Relaxed structures from a DFT study of Ni on Ga's site at the Ga core of the 90° Shockley partial in GaAs (F-43m)

They can include metastable forms and reference structures, such as a clean host or a free molecule. Learned potentials proposed many of the starting structures, and made any amorphous part.

The defect in the dipole's cell (As288Ga287Ni, charge +1), relaxed in r2SCAN:
576
Lattice="19.6274 -19.6999 0.0151 21.968 19.6999 -0.0305 0 0 16.0337" pbc="T T T"
As 20.452 -16.823 0.02
Ga 22.732 -15.98 0.02
As 15.679 -13.542 0.025
As 22.622 -13.529 0.014
Ga 17.996 -12.715 0.024
As 10.985 -10.27 0.034
As 17.968 -10.254 0.017
As 24.87 -10.224 0.001
Ga 13.317 -9.434 0.01
Ga 20.284 -9.432 0.012
As 20.321 -6.974 0.007
As 27.184 -6.988 -0.002
Ga 15.703 -6.153 0.003
Ga 29.488 -6.213 0.015
Ga 8.679 -6.055 0.03
Ga 22.636 -6.144 0.002
As 29.524 -3.775 -0.003
As 36.223 -3.763 0.012
As 22.754 -3.686 -0.005
As 8.701 -3.548 0.036
Ga 3.863 -2.862 0.026
As 3.585 -0.396 0.046
Ga 1.189 0.427 0.01
As 35.445 2.811 0.018
As 21.113 2.872 -0.011
As 7.569 3.063 0.018
Ga 16.536 3.68 -0.01
Ga 23.456 3.712 -0.012
Ga 37.751 3.697 0.006
As 16.657 6.132 0
As 30.599 6.095 0.031
As 23.577 6.17 -0.004
Ga 32.941 6.937 0.015
Ga 18.964 6.966 -0.005
Ga 25.916 6.985 0.002
As 12.134 9.424 -0.008
As 19.01 9.421 0.003
As 25.968 9.455 0.003
Ga 14.432 10.222 0.024
Ga 21.314 10.259 -0.004
Ga 28.301 10.285 0.016
As 21.295 12.719 -0.004
As 28.313 12.772 0.005
Ga 16.686 13.496 0.001
Ga 23.603 13.547 -0.005
As 23.519 16.008 -0.011
Ga 18.854 16.806 -0.006
Ga 7.694 0.675 0.107
Ga 30.59 3.606 0.076
As 14.406 12.657 0.064
Ga 31.813 -3.004 0.166
As 32.295 -0.653 0.569
Ga 11.011 0.644 1.85
As 12.293 -3.651 1.947
As 28.741 -0.474 1.946
As 34.695 -0.523 1.913
Ga 24.3 0.428 1.926
As 16.992 -16.825 2.026
Ga 19.288 -15.987 2.026
As 19.172 -13.535 2.023
As 26.027 -13.437 2.015
Ga 14.47 -12.761 2.032
Ga 21.47 -12.707 2.02
As 14.468 -10.276 2.023
As 21.436 -10.254 2.014
As 28.306 -10.227 1.994
Ga 30.62 -9.484 2.004
Ga 9.819 -9.411 2.039
Ga 16.799 -9.442 2.023
Ga 23.733 -9.42 2.011
As 30.615 -7.063 2.003
As 16.84 -6.972 2.022
As 23.761 -6.971 2.006
As 9.843 -6.914 2.035
Ga 19.175 -6.153 2.013
Ga 26.066 -6.162 2
Ga 12.198 -6.122 1.985
As 5.088 -3.651 2.033
As 19.294 -3.692 2.011
As 26.153 -3.71 1.995
Ga 14.68 -2.854 1.997
Ga 21.631 -2.856 1.996
Ga 28.459 -2.93 1.999
Ga 35.119 -2.921 2.026
Ga 7.425 -2.794 2.044
As 14.995 -0.406 1.962
As 21.933 -0.407 1.975
Ga 17.352 0.411 1.975
Ga 39.32 0.421 1.98
As 4.229 2.891 2.024
As 17.656 2.857 1.99
As 24.616 2.874 1.981
As 10.854 3.038 1.985
Ga 34.172 3.542 2.03
Ga 19.979 3.696 1.988
Ga 27 3.662 1.99
Ga 6.439 3.846 2.039
Ga 13.186 3.763 1.992
As 27.081 6.135 1.999
As 34.103 6.052 2.011
As 13.241 6.196 1.997
As 20.105 6.151 1.997
Ga 29.434 6.931 2.04
Ga 15.549 6.97 2.005
Ga 22.422 6.988 1.997
Ga 8.692 7.05 1.965
As 15.573 9.41 2.02
As 22.474 9.448 2.001
As 29.464 9.424 2.02
Ga 17.865 10.242 2.005
Ga 24.794 10.276 2.002
As 17.838 12.692 2.006
As 24.788 12.742 2
Ga 20.127 13.527 1.999
Ga 27.111 13.578 2.006
As 20.029 15.979 1.99
Ga 22.312 16.816 1.986
As 22.028 19.277 1.97
Ga 32.897 -6.254 2.104
Ga 4.696 0.458 2.076
As 31.713 2.747 2.119
As 32.869 -3.828 2.189
As 7.16 -0.315 2.231
Ga 31.018 0.363 2.358
As 11.712 -0.431 3.874
Ga 27.618 0.401 3.905
Ga 35.852 0.398 3.89
As 20.436 -16.825 4.034
Ga 22.712 -15.98 4.048
As 15.686 -13.545 4.031
As 22.612 -13.532 4.028
Ga 18.002 -12.718 4.027
Ga 24.887 -12.679 4.038
As 10.982 -10.278 4.037
As 17.973 -10.259 4.023
As 24.858 -10.243 4.02
Ga 27.155 -9.451 4.003
Ga 13.31 -9.421 4.027
Ga 20.288 -9.435 4.019
As 20.323 -6.977 4.013
As 27.16 -7.023 4.003
As 13.339 -6.936 4.019
Ga 29.472 -6.316 4.004
Ga 15.686 -6.126 4.027
Ga 22.635 -6.145 4.009
Ga 8.674 -6.04 4.043
As 29.47 -3.906 3.986
As 15.785 -3.655 4.038
As 22.746 -3.69 4.001
As 36.257 -3.75 4.023
Ga 3.82 -2.88 4.024
Ga 18.154 -2.854 4.014
Ga 25.062 -2.869 3.995
Ga 11.151 -2.849 3.966
As 3.49 -0.42 4.014
As 18.417 -0.403 4.024
As 25.311 -0.417 3.974
As 38.22 -0.426 3.983
Ga 1.158 0.425 3.998
Ga 14.028 0.43 4.035
Ga 20.794 0.425 3.99
As 28.137 2.823 4.018
As 35.447 2.84 4.022
As 14.26 2.881 3.986
As 21.113 2.871 3.99
As 7.539 3.043 4.034
Ga 16.568 3.694 4.002
Ga 23.458 3.701 3.985
Ga 37.765 3.696 3.999
Ga 9.791 3.903 4.032
As 16.666 6.144 4.009
As 23.578 6.162 3.996
As 9.826 6.307 3.978
Ga 32.94 6.925 4.016
Ga 12.137 7.029 4.005
Ga 18.971 6.969 4.003
Ga 25.915 6.98 3.998
As 19.01 9.42 4.005
As 12.136 9.454 4.005
As 25.966 9.451 4.003
Ga 14.444 10.216 4.03
Ga 21.312 10.255 4.005
Ga 28.299 10.284 4.015
As 21.286 12.71 4.003
As 28.309 12.771 4.01
Ga 16.701 13.505 4.017
Ga 23.59 13.533 4.001
As 23.489 15.989 3.993
Ga 18.885 16.819 3.998
As 8.69 -3.525 4.053
Ga 30.576 3.586 4.114
As 30.594 6.08 4.069
As 14.432 12.644 4.062
Ga 31.689 -3.031 4.198
Ga 8.086 0.68 4.372
As 31.177 -0.63 4.708
Ga 10.281 0.649 5.481
As 28.868 -0.612 5.743
As 34.85 -0.464 5.929
As 10.928 2.971 5.948
As 16.976 -16.83 6.042
Ga 19.275 -15.995 6.044
As 19.165 -13.54 6.035
As 26.031 -13.474 6.046
Ga 14.511 -12.717 6.036
Ga 21.464 -12.712 6.036
As 21.432 -10.258 6.026
As 14.488 -10.248 6.029
As 28.303 -10.216 6.014
Ga 30.616 -9.464 6.027
Ga 9.816 -9.418 6.04
Ga 16.815 -9.43 6.025
Ga 23.728 -9.421 6.024
As 16.854 -6.967 6.019
As 23.756 -6.976 6.015
As 30.615 -7.037 6.029
As 9.83 -6.924 6.044
Ga 26.063 -6.183 6.01
Ga 12.175 -6.088 6.033
Ga 19.183 -6.148 6.016
As 5.009 -3.711 6.03
As 19.303 -3.69 6.009
As 26.133 -3.74 6.003
As 12.23 -3.598 6.043
Ga 28.439 -3.012 5.97
Ga 21.635 -2.855 6.005
Ga 35.109 -2.927 6.015
Ga 7.306 -2.828 6.037
As 21.91 -0.405 5.999
Ga 24.245 0.442 5.985
Ga 39.345 0.421 5.981
As 4.215 2.884 6.037
As 17.669 2.863 6.009
As 24.59 2.884 6
Ga 13.219 3.75 6.001
Ga 19.991 3.692 5.999
Ga 26.96 3.693 5.991
Ga 34.254 3.678 6.042
As 20.108 6.15 6.006
As 34.157 6.143 6.022
As 13.253 6.187 5.997
As 27.064 6.154 6.011
Ga 15.555 6.978 6.018
Ga 22.424 6.976 6.002
Ga 29.416 6.954 6.044
Ga 8.685 7.059 5.997
As 15.578 9.416 6.033
As 22.466 9.434 6.008
As 29.454 9.434 6.026
Ga 17.874 10.235 6.012
Ga 24.783 10.25 6.008
As 17.851 12.679 6.01
As 24.757 12.71 6.007
Ga 20.134 13.53 6.011
Ga 27.071 13.532 6.008
As 20.038 15.984 6.005
Ga 22.321 16.822 6.006
As 22.064 19.286 6.004
Ga 32.914 -6.268 6.08
As 32.887 -3.837 6.142
Ga 14.633 -2.795 6.055
As 6.738 -0.414 6.094
Ga 4.469 0.425 6.071
Ga 17.282 0.421 6.059
As 31.92 2.812 6.135
Ga 6.459 3.79 6.058
As 14.884 -0.338 6.182
Ga 32.597 0.428 6.401
As 10.143 -0.408 7.691
Ga 10.819 -2.794 7.941
As 25.47 -0.41 7.917
Ga 27.874 0.418 7.864
Ga 35.956 0.378 7.912
As 15.684 -13.544 8.043
As 22.622 -13.528 8.041
Ga 18 -12.717 8.04
Ga 24.897 -12.659 8.039
As 10.981 -10.267 8.048
As 17.972 -10.257 8.031
As 24.877 -10.217 8.028
Ga 13.311 -9.428 8.034
Ga 20.287 -9.431 8.028
Ga 27.178 -9.405 8.018
As 20.326 -6.972 8.02
As 27.204 -6.965 8.018
As 13.352 -6.947 8.02
Ga 29.515 -6.186 8.028
Ga 8.597 -6.139 8.045
Ga 15.699 -6.144 8.024
Ga 22.639 -6.137 8.017
As 36.249 -3.784 8.011
As 8.513 -3.677 8.045
As 15.814 -3.684 8.017
As 22.759 -3.68 8.007
As 29.574 -3.732 8.015
Ga 18.171 -2.867 8.016
Ga 25.079 -2.852 7.998
As 18.462 -0.418 8.024
As 38.271 -0.434 7.998
Ga 20.798 0.427 8.002
As 35.454 2.816 8.036
As 7.622 2.882 8.003
As 21.109 2.873 8.012
As 28.173 2.856 7.971
As 14.339 2.996 8.018
Ga 23.449 3.708 8.007
Ga 37.764 3.698 8.025
Ga 9.846 3.817 7.954
Ga 16.622 3.755 8.015
As 30.597 6.095 8.043
As 9.829 6.241 7.977
As 16.7 6.189 8.02
As 23.567 6.162 8.014
Ga 32.938 6.941 8.024
Ga 12.132 7.007 7.997
Ga 18.996 6.998 8.014
Ga 25.903 6.968 8.018
As 12.136 9.431 8.003
As 19.022 9.443 8.021
As 25.944 9.43 8.019
Ga 14.437 10.223 8.038
Ga 28.272 10.244 8.031
Ga 21.323 10.264 8.015
As 21.292 12.718 8.018
As 28.251 12.711 8.019
Ga 16.704 13.477 8.011
Ga 23.595 13.537 8.016
As 23.494 15.993 8.014
Ga 18.876 16.801 8.012
As 20.437 -16.826 8.053
Ga 22.714 -15.983 8.051
Ga 3.825 -2.873 8.05
As 3.499 -0.416 8.131
Ga 1.158 0.421 8.081
Ga 7.87 0.397 8.079
Ga 30.59 3.606 8.083
As 14.416 12.658 8.075
Ga 31.892 -3.009 8.206
Ga 13.811 0.622 8.272
As 32.453 -0.62 8.702
Ga 11.562 0.646 9.329
As 34.729 -0.612 9.785
As 12.222 -3.543 9.915
As 28.765 -0.467 9.932
Ga 24.31 0.432 9.936
As 10.955 2.979 9.924
As 19.17 -13.534 10.044
As 26.048 -13.5 10.021
Ga 14.469 -12.763 10.045
Ga 21.468 -12.705 10.038
As 14.469 -10.28 10.036
As 21.437 -10.251 10.031
As 28.305 -10.236 10.013
Ga 30.617 -9.491 10.018
Ga 16.802 -9.449 10.034
Ga 23.734 -9.411 10.027
As 30.612 -7.069 10.02
As 16.848 -6.983 10.027
As 23.766 -6.962 10.021
As 9.835 -6.916 10.04
Ga 19.18 -6.157 10.024
Ga 26.072 -6.154 10.017
Ga 12.174 -6.047 9.989
As 19.307 -3.697 10.017
As 26.162 -3.701 10.005
Ga 35.121 -3.03 10.031
Ga 21.639 -2.854 10.008
Ga 28.471 -2.924 10.012
Ga 14.661 -2.815 10
As 21.952 -0.406 9.983
Ga 39.303 0.424 10.029
As 4.25 2.88 10.033
As 17.676 2.868 10.026
As 24.617 2.877 9.999
Ga 34.156 3.557 10.034
Ga 19.99 3.701 10.022
Ga 27 3.664 10.007
Ga 6.499 3.758 9.976
Ga 13.2 3.85 9.985
As 27.08 6.134 10.016
As 34.099 6.061 10.023
As 20.11 6.156 10.021
As 13.266 6.261 10.017
Ga 8.696 7.038 9.978
Ga 15.572 7.001 10.023
Ga 22.425 6.986 10.021
As 15.586 9.433 10.039
As 22.47 9.444 10.023
As 29.462 9.422 10.034
Ga 17.877 10.254 10.027
Ga 24.788 10.265 10.024
As 17.843 12.7 10.031
As 24.771 12.727 10.023
Ga 20.132 13.529 10.025
Ga 27.09 13.555 10.027
As 20.03 15.982 10.022
Ga 22.313 16.817 10.022
As 22.01 19.276 10.042
As 16.99 -16.824 10.053
Ga 19.287 -15.986 10.054
Ga 9.819 -9.41 10.054
Ga 32.902 -6.296 10.123
As 5.045 -3.679 10.055
Ga 7.361 -2.816 10.089
As 15.087 -0.392 10.088
Ga 4.686 0.442 10.115
Ga 17.408 0.416 10.058
As 31.701 2.766 10.139
Ga 29.432 6.933 10.054
As 32.866 -3.87 10.233
As 7.084 -0.352 10.245
Ga 31.024 0.384 10.409
As 11.401 -0.258 11.697
Ga 27.638 0.398 11.91
Ga 22.732 -15.98 12.041
As 15.675 -13.552 12.047
As 22.618 -13.532 12.042
Ga 17.994 -12.723 12.044
Ga 24.898 -12.691 12.02
As 17.969 -10.264 12.038
As 24.861 -10.252 12.025
Ga 27.157 -9.456 12.019
Ga 13.307 -9.414 12.028
Ga 20.284 -9.438 12.033
As 20.324 -6.981 12.027
As 27.157 -7.028 12.02
As 13.338 -6.925 11.999
Ga 29.47 -6.324 12.023
Ga 15.694 -6.142 12.026
Ga 22.635 -6.143 12.022
As 29.459 -3.913 12.002
As 15.801 -3.681 12.01
As 22.75 -3.689 12.013
As 8.698 -3.552 12.049
Ga 18.17 -2.867 12.018
Ga 25.065 -2.865 12.005
Ga 11.113 -2.727 11.962
As 18.515 -0.422 12.048
As 25.326 -0.413 11.981
As 38.096 -0.432 11.966
Ga 13.839 0.444 12.032
Ga 20.86 0.425 12.017
Ga 35.698 0.402 11.954
As 28.138 2.824 12.034
As 35.418 2.848 12.028
As 14.221 2.889 11.99
As 21.126 2.875 12.019
As 7.628 3.01 11.999
Ga 16.537 3.688 12.018
Ga 23.467 3.704 12.01
Ga 37.754 3.688 12.016
Ga 9.886 3.849 11.963
As 16.661 6.141 12.028
As 23.583 6.164 12.019
As 9.851 6.268 11.974
Ga 32.938 6.929 12.036
Ga 12.139 7.044 12.021
Ga 18.966 6.969 12.024
Ga 25.919 6.98 12.02
As 19.009 9.422 12.029
As 12.134 9.462 12.026
As 25.968 9.451 12.023
Ga 21.312 10.256 12.028
Ga 28.3 10.282 12.033
As 21.289 12.713 12.029
As 28.311 12.768 12.025
Ga 16.696 13.496 12.044
Ga 23.594 13.536 12.027
As 23.5 15.994 12.027
Ga 18.863 16.817 12.018
As 20.453 -16.823 12.055
As 10.982 -10.274 12.054
Ga 8.677 -6.055 12.051
As 36.24 -3.756 12.067
Ga 3.837 -2.88 12.061
As 3.53 -0.419 12.08
Ga 1.176 0.427 12.059
Ga 30.566 3.607 12.137
As 30.589 6.094 12.086
Ga 14.446 10.207 12.053
As 14.43 12.63 12.091
Ga 31.675 -3.042 12.23
Ga 8.347 0.669 12.171
As 31.142 -0.638 12.702
Ni 10.377 0.54 13.606
As 28.851 -0.627 13.763
As 10.841 2.83 13.933
As 26.046 -13.462 14.032
Ga 21.461 -12.715 14.045
As 21.427 -10.261 14.041
As 14.485 -10.247 14.034
As 28.308 -10.234 14.025
Ga 30.614 -9.468 14.047
Ga 16.814 -9.434 14.04
Ga 23.724 -9.429 14.029
As 16.854 -6.973 14.03
As 23.749 -6.982 14.028
Ga 19.185 -6.155 14.031
Ga 26.054 -6.19 14.025
Ga 12.192 -6.092 14.015
As 19.309 -3.699 14.022
As 26.115 -3.746 14.017
As 12.265 -3.61 13.982
Ga 28.419 -3.029 13.989
Ga 14.66 -2.854 14.02
Ga 21.643 -2.859 14.021
As 34.758 -0.464 14.001
As 14.962 -0.405 14.029
As 21.949 -0.411 14.027
Ga 17.342 0.416 14.024
Ga 24.278 0.44 14.008
Ga 39.259 0.417 13.988
As 4.256 2.898 14.031
As 17.651 2.859 14.021
As 24.602 2.884 14.021
Ga 13.11 3.708 13.987
Ga 19.982 3.694 14.02
Ga 26.968 3.693 14.015
Ga 6.49 3.811 13.993
As 34.153 6.14 14.039
As 13.224 6.156 14.013
As 20.106 6.15 14.025
As 27.072 6.156 14.03
Ga 8.71 7.038 13.987
Ga 15.53 6.952 14.033
Ga 22.427 6.982 14.023
As 22.476 9.442 14.028
As 29.46 9.444 14.045
Ga 17.862 10.229 14.033
Ga 24.797 10.267 14.029
As 17.841 12.678 14.04
As 24.787 12.732 14.028
Ga 20.125 13.532 14.029
Ga 27.11 13.562 14.03
As 20.027 15.99 14.025
Ga 22.313 16.825 14.024
As 22.007 19.284 14.009
As 16.969 -16.828 14.054
Ga 19.276 -15.996 14.053
As 19.16 -13.541 14.051
Ga 14.505 -12.716 14.051
Ga 9.822 -9.413 14.062
As 30.604 -7.046 14.052
As 9.847 -6.915 14.054
Ga 32.902 -6.278 14.101
As 5.084 -3.668 14.057
Ga 35.07 -2.92 14.054
Ga 7.426 -2.841 14.069
As 7.096 -0.366 14.069
Ga 4.654 0.462 14.053
As 31.896 2.828 14.145
Ga 34.233 3.674 14.069
Ga 29.42 6.962 14.069
As 15.567 9.396 14.056
As 32.859 -3.854 14.169
Ga 32.473 0.431 14.427
As 11.309 -0.274 15.697
As 25.479 -0.416 15.947
Ga 27.884 0.41 15.898
Ga 9.873 3.814 15.924
Ga 24.893 -12.66 16.034
Ga 27.171 -9.424 16.026
As 13.358 -6.959 16.018
As 15.818 -3.692 16.023
Ga 18.176 -2.876 16.026
Ga 25.075 -2.857 16.021
Ga 11.117 -2.746 15.994
As 18.471 -0.426 16.018
As 38.219 -0.435 16.014
Ga 13.811 0.449 15.998
Ga 20.809 0.424 16.013
Ga 35.885 0.354 16.018
As 14.206 2.885 16.004
As 28.177 2.851 15.993
As 9.828 6.239 15.997
Ga 12.131 6.999 16.014
